Computed values

formula	symmetry	theory	remark	volume per atom [Å³ per atom]
tetragonal BPSe₄	#82	r²SCAN	-	23.2
Pt7Au2	P-31m	r²SCAN	-	15.8
monoclinic Na₆CrFeSi₂C₂O₁₄	#6	r²SCAN	not the ground state	11.5
Ga3AlP2Sb2	Pm	r²SCAN	-	24.3